According to PBEsol on HSE06 geometries, a cobalt substitutional on silicon in zinc-blende Si0.5Ge0.5 (an ordered alloy, charge -2, spin 3/2, about Td symmetry, nucleus: Co with 4 Ge at 2.36 Å, part of the defect and with the most spin) (remark: not checked against measurements) has a quadrupole coupling eQVzz/h of ⁵⁹Co of 0.00 MHz.